DFT results

crystal; symmetry; case; functional; remark; result
orthorhombic Hf0.5Zr0.5O2 MIM structure (W(001) electrodes, O excess of 6.0 atoms/nm²); -; "O atom (bonded to 1 W at 1.94 Å and 2 Zr at 2.13 to 2.18 Å; 3.2 Å from the defect's centre; 2.0 Å into the orthorhombic Hf0.5Zr0.5O2 from the electrode's outer plane that the polarization points towards) at interstitial N (in the electrode's outer plane that the polarization points towards) in a stack"; r2SCAN ΔSCF; "atoms' shifts narrowly missed their lab check; one small model of the interface; the stack has a lower, rebuilt form; atoms move off their sites"; XPS binding-energy shift of O 1s from the same atom's defect-free value 0.19 eV
O vacancy near the interface of orthorhombic Hf0.5Zr0.5O2(100) on amorphous SiO2; -; at a depth of 0.3 Å in orthorhombic Hf0.5Zr0.5O2, measured from interface 2; HSE06 hybrid DFT; "one site in one model; shallow levels aren't counted; the defect moves or rebonds away from this site; a charge that is stable in HSE06 wasn't tried in r2SCAN"; "favoured charge state with the Fermi level at the valence band edge of orthorhombic Hf0.5Zr0.5O2 2 e; stable charge q for E_F at the CBM of orthorhombic Hf0.5Zr0.5O2 -2 e"
tantalum arsenide TaAs; I41md; freestanding NW (wire axis ∥ [100], D = 1.86 nm), 54 atoms/cell, cell formula Ta27As27; r2SCAN meta-GGA; "this method missed its lab check on elements' work functions; partly reconstructed from the ideal cut; magnetic here, unlike the bulk, perhaps spuriously"; WF 4.23 eV
Si; -; Au_Si–Sb_Si complex, charge +1, spin 1/2, about Cs symmetry, nucleus: Au with 3 Si at 2.41 to 2.42 Å and 1 Sb at 2.61 Å, part of the defect, 2.42 Å from the atom with the most spin; HSE06 hybrid DFT; "transition-metal guests' couplings missed their lab check; the ground state is unsure"; "A_iso(¹⁹⁷Au) -34.7 MHz; gold-197 anisotropic hf parameter b (A∥ = a + 2b) 19.7 MHz"
pre-reaction complex of the gas-phase protolysis In(CH3)2F + HF → In(CH3)F2 + CH4; -; singlet spin state; ωB97X-D3(BJ); -; "entropy minus the summed entropies of the isolated reactants, all at 1 bar and 298 K -134.6 J/(mol K); length of the extra fluorine-hydrogen bond connecting the two reaction partners 1.32 Å; Mayer bond index of the additional F–H bond joining the two reactants 0.30; Hirshfeld charge of the first reactant fragment 0.08 e"
an O vacancy with added N near the interface of amorphous Al2O3 on β-Ga2O3(-201); -; 0.7 Å into the amorphous Al2O3 from interface 2; HSE06 hybrid DFT; one site in one model; "net spin magnetic moment in charge state 0 1 Bohr magnetons; nearest-neighbor distance of the N atom, to Al, charge state 0 1.968 Å; partial charge of the nitrogen atom from intrinsic atomic orbitals, charge state 0 -0.73 e; Hirshfeld spin population of the most spin-polarized atom, N, charge state 0 0.61 Bohr magnetons"
a regular As-As bond near the interface of Al2O3 on As-terminated GaAs(001); -; 1.5 Å into the GaAs from interface 2, the lower As-terminated (001) face of GaAs against Al2O3, at a site bonded to 1 Al + 1 As + 2 Ga; HISS; "one site in one model; a lower state of another sort isn't counted; a charge may be bound only by the small cell; the same calculation in HSE06 missed its lab check"; ε(0/-1) − E_VBM, GaAs 1.50 eV
Sn_5/1T-SnS2 (monolayer); -; no reaction with the surface; r2SCAN+rVV10; this method missed its lab check; total energy difference, heaped or upright configuration minus flat-lying configuration 0.08 eV
reaction Rh(EtCp)(chd)* → Rh(chd)* + (EtCp)* on Rh(111) precovered with 7.6 CO per nm²; -; 1.57 nm² cell, chd: 1,3-cyclohexadiene; rev-vdW-DF2; "a lower path may have been missed; DFT didn't follow the whole path"; "Rh-C bond length in the transition state (breaking bond) 2.55 Å; TS imaginary mode frequency with a frozen slab (absolute value) 42 cm⁻¹; net Bader charge of the adsorbate at the transition state 0.86 e; ZPE correction to the forward barrier 0.00 eV"
Co(CH2CHCH2)(CO)3(ads) → Co(CH2CHCH)(CO)3(ads) + H(ads) on Si-terminated CoSi2(111), CH3-precovered at 5.4 nm⁻²; -; simulation cell of 1.49 nm² in the surface plane; r2SCAN+rVV10//rev-vdW-DF2; "the same calculation in rev-vdW-DF2 missed its lab check on clean surfaces' barriers; the surface itself rearranges; it binds differently on the clean surface"; TS energy shift, covered minus clean surface, gas-referenced 0.49 eV
magnesium and zirconium co-doped AlN, hexagonal BN-like polymorph with planarity enforced, 8.33% and 8.33% of cation sites respectively; -; pinned to the wurtzite polymorph's (0001) surface mesh, biaxial in-plane strain of +3%, cation disorder from a single Al40Mg4Zr4N48 SQS; r2SCAN+rVV10; -; "average Bader charge of Al 2.52 e; average Bader charge of Mg 1.70 e; average Bader charge of Zr 2.30 e; average Bader charge of N -2.44 e"
amorphous Ga2O3; -; "Ga atom (bonded to 4 O; 3.76 Å from the defect) at an O vacancy (charge 0; the missing O was bonded to 3 Ga; nearest metals Ga at 1.6 Å, Ga at 1.6 Å, Ga at 2.7 Å, Ga at 3.1 Å and Ga at 3.6 Å)"; r2SCAN meta-GGA; "such values missed their lab check; a learned potential made the glass"; "C_Q (e²qQ/h) of ⁷¹Ga 21.9 MHz; quadrupole asymmetry parameter η 0.42"
hydrolytic Si–O scission aided by H3PO4(aq) in the Si(CH3)3-OH cluster representing a low-k SiCOH dielectric; -; 3 additional explicit H₂O, etchant at 1 mol L⁻¹, alternative pathway (direct, no adduct) rather than the lowest found; ωB97M-V/C-PCM//B3LYP-D4; this method missed its lab check; activation free energy at 25 °C (largest rise from the reactants or any earlier minimum) 87.0 kJ/mol
magnesium oxide MgO; -; B_Mg–B_Mg complex, charge -1, C2v symmetry, local vibrational mode: the 3rd highest of 5, shared by the defect's B and B; PBEsol at r2SCAN's lattice; its lab check passed, but had no case like this; harmonic vibrational wavenumber 926 cm⁻¹
Si0.5Ge0.5(100)(2×1) surface with one chlorine atom bonded to each end of every dimer; -; "O atom (bonded to 2 Si of the surface; O-surface Si 1.62 to 1.63 Å) of reacted O3 (split into 2 × O (on Si) and O (on Ge and Si)), coverage = 0.82/nm2"; HSE06 ΔSCF on r2SCAN+rVV10 geometries; "one random arrangement of the alloy; other products may be lower"; binding energy E_b of the oxygen 1s level with respect to the vacuum level of the surface without adsorbates (calibrated to one measured line) 537.07 eV
orthorhombic Ta3N5; -; Pt_i; DD-RSH-CAM; -; "d_NN(Pt–N) at q = +4 2.06 Å; d_NN(Pt–N) at q = +2 2.11 Å; d_NN(Pt–N) at q = 0 2.09 Å"
polar orthorhombic (Pca2_1) ZrO2, Y on 3.12% of cation sites, Gd on 3.12% of cation sites, compensating O vacancies on 1.56% of O sites; -; zero pressure, one Zr30YGdO63 SQS; DFT-LDA; "not checked against measurements; 4f levels left out"; computed E_g (counting any defect levels) 3.29 eV
α-cristobalite SiO2(101) surface with 4.9 single silanol groups per nm²; -; band of the Si-O stretch of O bonded to Hf and Si (one mode per cell) at the reacting site before the step O-Hf(C5H5)(NMe2)(OH)* + H2O → O-Hf(C5H5)(OH)2* + HNMe2 (earlier: HfCp(NMe2)3 binds at O-H and loses NMe2 as HNMe2, then H2O replaces the grafted group's NMe2 with OH, releasing HNMe2), lateral cell size 1.6 nm²; DFT (PBEsol); -; average bond length for the stretching mode 1.609 Å
Al substituting for W at the coincidence interface of tetragonal WSi2(110) with Si-terminated 3C-SiC(111); -; one solute atom per 0.71 nm², matched at 4:9 surface cells, rotated by 0.2°, SiC strained by -1.7% and -2.5%; r2SCAN meta-GGA; "not checked against measurements; an idealized interface, with no sites tried inside the SiC; includes a transfer of charge that parted faces wouldn't have"; E_seg at the SiC fracture surface vs. a bulk WSi2 substitutional site (negative = bound) -3.53 eV
O-modified Al(111) (3.6 O nm⁻² added to the bare surface); -; recoil ejection of Al from the surface, Al given momentum along the outward surface normal, 6 Al-Al and 2 Al-O bonds to the rest of the surface, Δz = 0.61 Å below the highest atom, 0.83 nm² cell, 0 K; r2SCAN+rVV10 on r2SCAN geometries; the same calculation in r2SCAN missed its lab check on differences between elements' cohesive energies; ΔE for removal of neutral Al to infinity (all atoms frozen) 6.43 eV
hydrogen interstitial (H_i) in the vicinity of the monolayer WSe2/a-Al2O3 interface; -; 0.4 Å into the monolayer WSe2 from interface 2, bonded to 1 O at charge +1, bonded to 1 Al at charge -1, Fermi level at the VBM of monolayer WSe2, against H2 molecules; HISS; "one site in one model; its depth differs with its charge; not checked against measurements"; formation energy for a defect charge of +1 -0.63 eV
Ge(100)-(2×1) surface with one OH and one H per dimer (all OH on the same side of the dimer row); -; etch step (*Ge)2(*GeH)Ge(OH) + HF(g) + HF(g) → (*Ge)(*GeH)GeF(OH) + *GeH + HF(g) (HF breaking the Ge-Ge back bond, with a second HF as the proton's relay), at the Ge initially bonded to O at 1.80 Å and to Ge at 2.44, 2.45 and 2.52 Å, breaking its 2.44 Å bond, 1.28 nm² cell; rev-vdW-DF2//r2SCAN+rVV10; not checked against measurements; "co-adsorption energy of the two reactant molecules (negative if bound) -1.63 eV; overall reaction energy (isolated reactants to isolated products) -0.06 eV; ΔE_r for the most favorable site identified (isolated reactants → isolated products) -0.13 eV; E(adsorbed products) − E(separated reactants) -0.62 eV; energy required to desorb the volatile reaction product 0.56 eV"
In-Ga-O in the amorphous phase (In:Ga at. ratio 1:1); -; "O atom (bonded to 3 In; 2.67 Å from the defect) at interstitial H (charge -1; as a hydroxyl; nearest metals Ga at 2.6 Å, In at 2.6 Å, In at 2.6 Å, Ga at 3.1 Å and In at 3.2 Å)"; LAK on r2SCAN geometries; "such values missed their lab check; a learned potential made the glass; it may ionize in a larger cell; metals trap two of the electrons, and in HSE06 such forms are almost never as stable as charge +1; includes a lasting rearrangement of the glass"; nuclear quadrupole coupling constant C_Q of ¹⁷O 4.88 MHz
reduced-density amorphous InGaZnO4 (ρ = 5.53 g cm⁻³); -; "In atom (bonded to 5 O; 3.69 Å from the defect) at two interstitial H from a split H2 (charge 0; as one H on metal and a hydroxyl; the metals nearest to either H are Zn at 1.7 Å, Zn at 1.7 Å, Zn at 2.3 Å, Ga at 2.4 Å and Ga at 2.6 Å)"; r2SCAN meta-GGA; "not checked against measurements; a learned potential made the glass; with the core hole its sign may differ"; "In 1s BE shift (initial state only) vs. mean In BE of the defect-free film -0.14 eV; initial-state In 1s core-level binding energy shift relative to the same atom in the defect-free structure 0.01 eV"